Compound & Symmetry & Functional & Remark & Result \\
\hline
C14 ZrAl2 & P63/mmc & r²SCAN & metallic, and in good metals electrons carry most of the heat & electronic thermal conductivity from the Wiedemann–Franz law at room temperature 21.00 W/mK; Debye sound velocity 5.13 km/s; maximum speed of sound in any direction 7.56 km/s; minimum acoustic velocity v_min over all propagation directions 4.57 km/s; longitudinal acoustic impedance of the polycrystalline aggregate 34.1 MRayl; κ_min (Cahill, 300 K) 1.13 W/mK \\
intermetallic Ca2Pd2Zn & #71 & GGA-PBE & metallic, and in good metals electrons carry most of the heat & κe at room temperature (Wiedemann–Franz, r2SCAN) 80.00 W/mK; Debye sound velocity 2.48 km/s; maximum speed of sound in any direction 4.77 km/s; minimum acoustic velocity v_min over all propagation directions 1.87 km/s; longitudinal acoustic impedance of the polycrystalline aggregate 23.2 MRayl; κ_min (Cahill, 300 K) 0.59 W/mK \\
intermetallic Ti2CuAl5 & #123 & r²SCAN & metallic, and in good metals electrons carry most of the heat & electronic thermal conductivity from the Wiedemann–Franz law at room temperature 87.00 W/mK; Debye sound velocity 5.17 km/s; maximum speed of sound in any direction 7.83 km/s; minimum acoustic velocity v_min over all propagation directions 4.40 km/s; longitudinal acoustic impedance of the polycrystalline aggregate 31.4 MRayl; κ_min (Cahill, 300 K) 1.24 W/mK \\